First-principles data

## βII-lithium manganese orthosilicate, (110) surface plane, terminated by Mn over O
r²SCAN+U results
Δz of surface Mn (positive away from the slab center): -0.21 Å

## Mg1 Pt1 Si1 (space group Pnma, orthorhombic), (100) surface plane, terminated by Mg over Pt
r2SCAN results
Δz of surface Mg (positive away from the slab center): -0.33 Å

## Al3 Co2 Cu1 Zr3 (space group P-62m, hexagonal), (10-10) surface plane, terminated by a half-occupied layer of ZrCuAl over Al
r2SCAN results
Δz of surface Cu (positive away from the slab center): -0.09 Å
Δz of surface Al (positive away from the slab center): 0.04 Å
Δz of surface Zr (positive away from the slab center): -0.25 Å

## B2 Ba1 Ir2 (space group I4/mmm, tetragonal), (101) surface plane, terminated by B over Ir
r2SCAN results
Δz of surface B (positive away from the slab center): 0.02 Å

## Cu2 O5 Sr3 (space group Immm, orthorhombic), (110) surface plane, terminated by a half-occupied layer of O over Sr3Cu2O3
r2SCAN results
Δz of surface O (positive away from the slab center): -0.34 Å

## In2 Se4 Te1 (space group I4/m, tetragonal), (110) surface plane, terminated by a half-occupied layer of Te over Se
r²SCAN+rVV10 results
Δz of surface Te (positive away from the slab center): -0.42 Å

## Bi2 Pt4 Sb2 Ti3 (space group I-42m, tetragonal), (101) surface plane, terminated by a half-occupied layer of Bi over Pt
r2SCAN results
Δz of surface Bi (positive away from the slab center): -0.12 Å

## La6 P2 S1 Te3 (space group C2/m, monoclinic), (11-2) surface plane, terminated by 3 La over P2Te3S
r²SCAN+rVV10 results
Δz of surface La (positive away from the slab center): -0.18 Å